At the PBEsol level, BaPdAgZn (R3m) shows a mean density of states in a window of roughly ±0.2 eV centred on E_F of 0.430 states/eV per atom, an average Fermi velocity of 5.508 10⁵ m/s, an isotropic shear modulus μ (Hill approximation) of 21.25 GPa, a VRH Young's modulus of 55.98 GPa, an elastic constant C11 of 97.72 GPa and an elastic constant C12 of 44.70 GPa.
At the PBEsol level, shandite-type Ni3In2Se2 (under biaxial strain of -2.25% in the (11-20) plane) shows a mean density of states in a window of roughly ±0.2 eV centred on E_F of 0.511 states/eV per atom, an E_strained − E_unstrained of 7.955 meV per atom and an average in-plane stress (σ_xx + σ_yy)/2 (tensile > 0) of -3.507 GPa.